crystal & symmetry & case & functional & remark & result \\
\hline
an SnS-type monolayer of SnSiTe2 (Si and Te above, Sn and Te below) & - & in a form with no polar shift, on its own relaxed lattice & r2SCAN+rVV10 & not checked against measurements & energy relative to the polar form 126.46 meV per 4-atom cell \\
H$_{2}$O adsorbed on Ru(0001) precovered with 1.3 dmpd per nm² & - & 1.59 nm² cell, dmpd: 2,4-dimethylpentadienyl & rev-vdW-DF2 & this method missed its lab check on clean surfaces & adsorption energy (negative if bound) -0.52 eV \\
gaseous Ir(PF3) & - & name: (trifluorophosphine)iridium & binary-encounter-Bethe (BEB) theory on G0W0 levels//ωB97X-D3(BJ) & not checked against measurements & total electron-impact ionization cross section at 70 eV 13.4 Å²; total electron-impact ionization cross section at 100 eV 13.5 Å²; total electron-impact ionization cross section at 200 eV 11.3 Å²; total electron-impact ionization cross section at 500 eV 7.03 Å²; total electron-impact ionization cross section at 1000 eV 4.37 Å² \\
ZnInGaO$_{4}$ (indium gallium zinc oxide) & R3m, #160 & gallium-site phosphorus, ordered model, q = +2, n$_{def}$ = 1×10²⁰ cm⁻³, without phonon-carrier scattering & PBEsol (partly with r2SCAN force constants) + T-matrix and Boltzmann transport & the same calculation in r2SCAN missed its lab check on dopants that give free carriers; the defect's scattering is probably a little low; the real, disordered material conducts heat much less well & lattice thermal conductivity at 300 K (along c) 15.4 W/(m K) \\